crystal & symmetry & method & result \\
\hline
Zr2Ir3In2 & R-3m & r2SCAN & density of states at the Fermi level with spin-orbit coupling 0.28 per eV per atom \\
ZnCe₃S₆ & No. 36 & HSE06 & theoretical Eg^dir 1.36 eV \\
Ca(VO)2(PO4)2·4H2O & P1 & r²SCAN+U shifted to the HSE06 gap & refractive index at 589 nm in a direction 29° from the a axis 1.68; RI at 589 nm (vibration direction 30° from b) 1.68; index of refraction at 589 nm almost perpendicular to the ab-plane 1.82 \\
TiMo(PO4)3 & R3c & r²SCAN+U & mh* along c 36 m_0 \\
Sr2CaS3 & Immm & r²SCAN+rVV10 & electron effective mass m* 0.42 m_0 \\
Sc2ZnIn & P4/mmm & r2SCAN & CIE 1976 lightness 78; a* (CIELAB colour) 2; b* value 4; CIE 1976 a,b chroma 4 \\
Al₂La₂GeS₈ & No. 36 & r2SCAN & magnitude of the Al quadrupole coupling constant 4.07 MHz; Al NQR frequency ν_NQR (highest line) 1.16 MHz; principal EFG component Vzz at the Ge site 4.67 ×10²¹ V/m²; EFG asymmetry parameter η at the Ge site 0.72; magnitude of the Ge quadrupole coupling constant 22.1 MHz; Ge NQR frequency ν_NQR (highest line) 3.53 MHz \\
Fe₅MnTa₂B₂ & No. 127 & r2SCAN & ρ × λ (worst axis) 25.1 ×10⁻¹⁶ Ω m² \\
KBiO₃ (potassium bismuthate) & No. 201 & r2SCAN & shortest Bi–O bond length 2.09 angstrom; shortest K–O bond length 2.71 angstrom \\
Pd₂NiHf & No. 123 & r2SCAN & CIE 1976 lightness 83; a* (CIELAB colour) 1; b* value 2; CIE 1976 a,b chroma 2 \\
Sn₂LaSb & No. 123 & r²SCAN+rVV10 & principal EFG component Vzz at the Sb site 30.5 ×10²¹ V/m²; EFG asymmetry parameter η at the Sb site 0.00; magnitude of the Sb quadrupole coupling constant 400 MHz; Sb NQR frequency ν_NQR (highest line) 120 MHz \\
La3SnO & C2/m & r²SCAN+rVV10 & elastic stiffness C44 29.8 GPa; elastic stiffness C55 33.0 GPa; elastic stiffness C66 33.7 GPa; elastic stiffness C15 4.9 GPa; elastic stiffness C25 2.4 GPa; elastic stiffness C35 10.4 GPa \\
Th₄GaSe₃ & No. 221 & r²SCAN+rVV10 & 400–700 nm absorption cross section per volume of a sphere in water in the small-particle limit 26 μm²/μm³; 700–1350 nm absorption cross section per volume of a sphere in water in the small-particle limit 8.1 μm²/μm³ \\
ZnPt₄Mn₃ & No. 47 & r2SCAN & mean Bader atomic volume of manganese 10.1 Å^3; mean Bader atomic volume of platinum 19.0 Å^3; mean Bader atomic volume of zinc 10.7 Å^3 \\
Yb₂BaSi₃O₁₀ & No. 11 & r²SCAN shifted to the HSE06 gap & direct absorption onset at α = 1 μm⁻¹ 4.85 eV; theoretical onset–gap separation (E_onset − E_gap) 0.02 eV; direct absorption onset at α = 10 μm⁻¹ 10.56 eV; linear absorption coefficient (direct transitions, 589 nm) 0.00 per μm; ideal solar cell efficiency for a 0.5 μm thick absorber with direct absorption only 0.0 % \\
In₃Pt₂Mg & No. 26 & r2SCAN & theoretical band gap 0.00 eV \\
La2Pd2Ga & C2/m & r2SCAN & principal EFG component Vzz at the Ga site 5.07 ×10²¹ V/m²; EFG asymmetry parameter η at the Ga site 0.07; magnitude of the Ga quadrupole coupling constant 21.0 MHz; Ga NQR frequency ν_NQR (highest line) 10.5 MHz \\
MgPdAl & Pnma & r2SCAN & unscreened intraband plasma energy 5.69 eV; lowest bare plasma energy over all polarisations 4.84 eV; lowest bulk plasmon energy 15.59 eV; −Re(ε)/Im(ε) at a wavelength of 633 nm 0.97; absorptance averaged over the solar spectrum in the opaque limit 28 %; visible light transmittance of a 10 nm film 32 % \\
Cs2TlCrBr6 & Fm-3m & HSE06 & theoretical Eg^dir 2.55 eV; theoretical energy gap including spin-orbit interaction 2.42 eV \\
Au₃Y₄Ge & No. 25 & r2SCAN & reflectance at 450 nm 45 %; reflectance at 550 nm 48 %; reflectance at 633 nm 55 %; reflectance at 650 nm 55 % \\
Am₂RaK₂O₇ & No. 139 & HSE06 & theoretical Eg^dir 2.86 eV \\
CdTeO₄ (cadmium tellurate) & No. 13 & r2SCAN & principal EFG component Vzz at the Cd site -9.49 ×10²¹ V/m²; EFG asymmetry parameter η at the Cd site 0.49; principal EFG component Vzz at the Te site 11.0 ×10²¹ V/m²; EFG asymmetry parameter η at the Te site 0.93 \\
RhAuS₂ & No. 15 & r2SCAN & principal EFG component Vzz at the Rh site 8.22 ×10²¹ V/m²; EFG asymmetry parameter η at the Rh site 0.77; principal EFG component Vzz at the S site 4.18 ×10²¹ V/m²; EFG asymmetry parameter η at the S site 0.47; magnitude of the S quadrupole coupling constant 7.01 MHz; S NQR frequency ν_NQR (highest line) 3.63 MHz \\
K2LiTiAs2 & Ibam & r²SCAN+rVV10 & net magnetization 0.00 μB/atom \\